DFT results

monoclinic HfO2 in P21/c, Nb on Hf's site next to interstitial O, charge -2, spin 1/2, about C1 symmetry, nucleus: Hf with 7 O at 2.04 to 2.24 Å, 4.14 Å from the atom with the most spin by PBEsol on HSE06 geometries => ∫(ρ↑ − ρ↓) dV over the atom's Voronoi cell 0.003 electrons